At the HSE06 level, a (10-10)-oriented Ca3Mg3In2Ga surface [P-62m] (film 6.9 angstroms in thickness) shows a computed energy gap of 0.00 eV. According to HISS, a (10-10) film of CaAg2In (about 8 Å thick (on the ordered crystal's own axes), with Cd for the outermost Ag) has a computed energy gap of 0.00 eV. At the HSE06 level, a (1 1 0)-oriented Tl2S2Te surface [Cmc2_1] (film 11.9 angstroms in thickness) shows a computed energy gap of 1.79 eV. According to HISS, a (11-20)-oriented In2AlN3 surface [P-3m1] (film 6.3 angstroms in thickness) has a computed energy gap of 0.29 eV. At the r²SCAN level, a (100) film of Ca3Mg2Zn2 (about 11 Å thick (on the ordered crystal's own axes)) shows a computed energy gap of 0.00 eV. According to HSE12s, CrCuAl [P4/nmm] has a computed energy gap of 0.00 eV. At the HSE06 level, a (1 0 0)-oriented BaIr2In5 surface [Immm] (film 8.7 angstroms in thickness) shows a computed energy gap of 0.00 eV. At the HSE06 level, Pd8InGa2 [Immm] shows a computed energy gap of 0.00 eV. According to mTASK, a 2D form of ScTeI [Pmmn] (1L) has a computed energy gap of 1.85 eV. At the LDA level, LiAgScAlSe4 [I-4] shows a computed energy gap of 1.91 eV. At the PBEsol level, the (111) surface of Ca6Mg2N [Fm-3m] (5.9 Å film) shows a computed energy gap of 0.00 eV. According to r2SCAN+SOC, a (1 1 0)-oriented Pt5Au surface [P4/mmm] (film 3.9 angstroms in thickness) has a computed energy gap of 0.00 eV.